According to RPBE, Si dangling bond back-bonded to one Ge, one O and one Si near the interface of HfO2/SiO2 on Si0.5Ge0.5(001) pseudomorphically strained to Si (0.4 Å into the Si0.5Ge0.5 from interface 4, the lower (001) face of Si0.5Ge0.5 against SiO2, total charge 0, reaction: among the atoms of Si• + HF, a step that breaks Hf-F and forms Si-F) (remark: one path at one site in one model; the reactants have a lower arrangement; not checked against measurements) has a formation energy of the initial state from the neutral dangling bond and gas-phase HF of -1.41 eV. According to HISS, a three-coordinated Si dangling-bond site (all three neighbours O) near the interface of SiO2 on a Si(001) substrate, interface model 4 (3.3 Å into the amorphous SiO2 from interface 1, total charge 0, reaction: Si• + HF → Si-F + H) (remark: one path at one site in one model; the released atom ends up bonded, not free; the reactants have a lower arrangement; not checked against measurements) has a formation energy of the initial state from the neutral dangling bond and gas-phase HF of 0.05 eV.